Mg2Ir2Al (P4/mbm) / r2SCAN / heat of formation: -0.6 eV atom⁻¹
C9H7Mo2N7O6 (P-1) / r²SCAN+rVV10 shifted to the HSE06 gap / refractive index for 589 nm light polarised at an angle of 18° to the b-axis: 1.77 / refractive index at 589 nm in a direction 34° from the a axis: 2.02 / refractive index at 23° from [001] at a wavelength of 589 nm: 2.25
TlCaFeCl5 (C2/c) / r²SCAN+U+rVV10 / centre of gravity of the occupied Cl 3p states with respect to the top of the valence band: -2.48 eV
Dy2Fe3Si5 (P4/mnc) / r2SCAN / atomic volume: 15 A^3/atom
Ba2Ag4Zn3Ga (P-4m2) / r2SCAN / average volume of barium atoms by Bader partitioning: 27.0 Å³ / average volume of silver atoms by Bader partitioning: 25.0 Å³ / average volume of zinc atoms by Bader partitioning: 19.2 Å³ / average volume of gallium atoms by Bader partitioning: 21.3 Å³
La4BiTe3 (I4/mmm) / r²SCAN+rVV10 / atomic volume: 34 A^3/atom
SrPd2Si (Cmcm) / r2SCAN / heat of formation: -0.8 eV atom⁻¹
FrPb(CO3)F (P-6m2) / r2SCAN / electron eff. mass (ab plane): 1.1 mₑ / electron effective mass me* along the c direction: 0.30 mₑ
MgRu2Ga2 (P4/mbm) / r2SCAN / mean Bader charge on magnesium atoms: 1.55 e / mean Bader charge on ruthenium atoms: -0.99 e / mean Bader charge on gallium atoms: 0.22 e
YZrRu (P-62m) / r2SCAN / heat of formation: -0.3 eV atom⁻¹
SrAg3Sb2 (C2/m) / r²SCAN+rVV10 / heat of formation: -0.4 eV atom⁻¹
Rb2KTlBr6 (P21/c) / r²SCAN+rVV10 / n(Rb 4p) per atom summed over filled states: 6.0 / centre of gravity of the occupied Rb 4p states with respect to the top of the valence band: -8.78 eV / n(K 3p) per atom summed over filled states: 6.0 / centre of gravity of the occupied K 3p states with respect to the top of the valence band: -11.64 eV / n(Tl 6s) per atom summed over filled states: 1.1 / centre of gravity of the occupied Tl 6s states with respect to the top of the valence band: -5.18 eV